1. CHC(O)O adsorbed on Rh(111): rev-vdW-DF2 shortest bond from adsorbate C to surface Rh 2.04 Å, shortest bond from adsorbate O to surface Rh 2.00 Å, C-H bond length within the adsorbate 1.11 Å, C-C bond length within the adsorbate 1.51 Å, longest C-O bond length within the adsorbate 1.33 Å